With HSE06 ΔSCF on r²SCAN+rVV10 geometries, we obtain for a C atom (in C2H2; bonded to H and C, and to C of the surface) of reacted C2H2 (turned into C3H5 (with CH3 from the slab, on Si)) on α-cristobalite SiO2(101) with OSiMe3 and OH coverages of 2.4 and 2.4 nm⁻² (surface concentration Γ = 0.61 nm⁻²) (remark: its lab check passed, but had no case like this; one of several forms of this termination; other products may be lower) a C 1s BE (vs. E_vac of the adsorbate-free surface, one-point calibration to experiment) of 289.31 eV. With r²SCAN ΔSCF on r²SCAN+rVV10 geometries, we obtain for a C atom (in C4H9S; bonded to 2 H and 2 C; 2.5 Å above the adsorbate-free surface's top heavy atom) of reacted BuSH (split into C4H9S (on Zr) and H (on O)) on bare monoclinic ZrO2(-111) (coverage 0.75 per nm²) (remark: its lab check passed, but had no case like this; other products may be lower) a C 1s BE (vs. E_vac of the adsorbate-free surface, one-point calibration to experiment) of 289.83 eV. Calculations on a C atom (in C7H9; bonded to 3 C, and to Ru of the surface) of the adsorbed product of the step Ru(EtCp)2 → Ru(EtCp)* + EtCp* on clean Ru(0001) (surface concentration Γ = 0.99 nm⁻²) with PBEsol ΔSCF on r²SCAN+rVV10 geometries (remark: its lab check passed, but had no case like this; the product may have lower forms) yield a C 1s core-level binding energy (CLBE, Fermi-level reference, aligned to one measured peak) of 284.78 eV. Calculations on a C atom (bonded to 3 H and Al; one of 2 alike) of intact adsorbed AlMe2Cl on amorphous Si2N2O terminated with 1.7 NH2, 3.4 OH and 3.4 NH per nm² (surface concentration Γ = 0.85 nm⁻²) with r²SCAN ΔSCF on r²SCAN+rVV10 geometries (remark: its lab check passed, but had no case like this; one small patch, and a learned potential made the glass; the surface is metastable, as it has a lower form) yield a C 1s BE (vs. E_vac of the adsorbate-free surface, one-point calibration to experiment) of 287.94 eV. With RPBE ΔSCF on r²SCAN+rVV10 geometries, we obtain for a C atom (bonded to 2 C and F, and to W of the surface; one of 2 alike) of intact adsorbed hexafluorobutadiene on clean W(110) (surface concentration Γ = 0.88 nm⁻²) (remark: its lab check passed, but had no case like this; at best metastable, as a reacted form is lower) a C 1s core-level binding energy (CLBE, Fermi-level reference, aligned to one measured peak) of 285.86 eV. With PBEsol ΔSCF on r²SCAN+rVV10 geometries, we obtain for a C atom (bonded to 3 H and N; one of 4 alike) of intact adsorbed W(NtBu)2(NMe2)2 on clean Cu(111) (surface concentration Γ = 0.67 nm⁻²) (remark: its lab check passed, but had no case like this) a C 1s core-level binding energy (CLBE, Fermi-level reference, aligned to one measured peak) of 285.39 eV. Calculations on a C atom (bonded to 3 H and C; one of 3 alike) of intact adsorbed (3-aminopropyl)triethoxysilane on amorphous Al2O3 with 7.2 OH groups/nm² (surface concentration Γ = 0.45 nm⁻²) with r²SCAN ΔSCF on r²SCAN+rVV10 geometries (remark: its lab check passed, but had no case like this; one small patch, and a learned potential made the glass; the surface is metastable, as it has a lower form) yield a C 1s BE (vs. E_vac of the adsorbate-free surface, one-point calibration to experiment) of 290.35 eV. Calculations on a C atom (in C3H7AlO; bonded to 3 H and C; one of 2 alike) of the adsorbed product of the step O-H* + O-AlMe(OiPr)* → (O)2Al(OiPr)* + CH4 (earlier: AlMe2(OiPr) monomer binds at O-H and loses Me as CH4) on hydroxylated monoclinic HfO2(-111), with 2.3 terminal OH and 2.3 bridging OH per nm² (coverage 0.76 per nm²) with PBEsol ΔSCF on r²SCAN+rVV10 geometries (remark: its lab check passed, but had no case like this; the product may have lower forms) yield a C 1s BE (vs. E_vac of the adsorbate-free surface, one-point calibration to experiment) of 289.75 eV. With PBEsol ΔSCF on r²SCAN+rVV10 geometries, we obtain for a C atom (in C8H13Pt; bonded to 3 H and Pt; C-Pt 2.01 Å) of reacted Pt(MeCp)Me3 (split into C8H13Pt (on Ge and Si) and CH3 (on Si)) on bare Si0.5Ge0.5(100), with buckled dimers (p(2×2)) (coverage 0.82 per nm²) (remark: its lab check passed, but had no case like this; one random arrangement of the alloy; other products may be lower; less sure, as electrons probably drifted into a level that the hole pulls down) a C 1s BE (vs. E_vac of the adsorbate-free surface, one-point calibration to experiment) of 289.34 eV. Calculations on a C atom (bonded to H, C and 2 Co, and to 3 Mo of the surface) of intact adsorbed dicobalt hexacarbonyl tert-butylacetylene on clean Mo(110) (surface concentration Γ = 0.65 nm⁻²) with PBEsol ΔSCF on r²SCAN+rVV10 geometries (remark: its lab check passed, but had no case like this; partly dissociated, with a bond stretched by over 18%) yield a C 1s core-level binding energy (CLBE, Fermi-level reference, aligned to one measured peak) of 284.54 eV. With HSE06 ΔSCF on r²SCAN+rVV10 geometries, we obtain for a C atom (in a molecule with no bond to the surface; bonded to 3 H and N; one of 2 alike) of intact adsorbed HNMe2 on Si(100)-2×1 surface saturated with H–Si–Si–OH dimers, all oriented the same way within a row (surface concentration Γ = 0.85 nm⁻²) (remark: the surface is metastable, as it has a lower form) a C 1s BE (vs. E_vac of the adsorbate-free surface, one-point calibration to experiment) of 290.46 eV. Calculations on a C atom (bonded to 3 H and C; one of 4 alike) of intact adsorbed Hf(NEtMe)4 on bare NiSi(010), in the setting Pnma, whose b is the shortest axis (coverage 0.44 per nm²) with RPBE ΔSCF on r²SCAN+rVV10 geometries (remark: its lab check passed, but had no case like this; the thin slab distorts; the surface is metastable, as it has a lower form; a charge-transfer final state, so the main line may lie higher) yield a C 1s core-level binding energy (CLBE, Fermi-level reference, aligned to one measured peak) of 285.97 eV.